crystal & symmetry & case & theory & result \\
\hline
monoclinic ordered KRhSe0.5S1.5 & Cm, monoclinic & - & HSE06 & Debye temperature Θ_D from the average sound velocity 346.9 K \\
monoclinic LiMgCl2Br & P21/m, monoclinic & (001) slab, 9.0 Å thick film & HISS+SOC & ionization potential 8.92 eV \\